At the HSE06 level, a Si dangling bond (Si₂Ge back-bonds) near the interface of HfO2/SiO2 with Si0.75Ge0.25(001) strained to the Si lattice (0.4 Å into the Si0.75Ge0.25 from interface 1, the upper (001) face of Si0.75Ge0.25 against SiO2, total charge -1, reaction: Si-H → H in one of that atom's back bonds) (remark: one path at one site in one model; the bonds that change differ from those named; this method missed its lab check) shows an energy of the transition state relative to the neutral passivated site alone and an electron at the conduction edge of Si0.75Ge0.25 of 2.10 eV and an energy of the final state relative to the neutral passivated site alone and an electron at the conduction edge of Si0.75Ge0.25 of 1.77 eV.